Computed values

Crystal & System & Functional & Remark & Activation barrier (from the adsorbed state) [eV] & Transition-state energy (relative to the separated reactants) [eV] & Reverse barrier (from the adsorbed products) [eV] \\
\hline
(101) surface of α-cristobalite SiO$_{2}$ with 4.9 Q³ silanols per nm² & reaction O-WF5* + MeOH → O-WF4(OMe)* + HF (co-reactant's ligand exchange; following O-H* + WF6 → O-WF5* + HF; the grafted W is bonded to one O of the surface), simulation cell of area 1.63 nm² & rev-vdW-DF2//r2SCAN+rVV10 & r2SCAN+rVV10 missed its lab check on barriers & 0.96 & 0.16 & 0.82 \\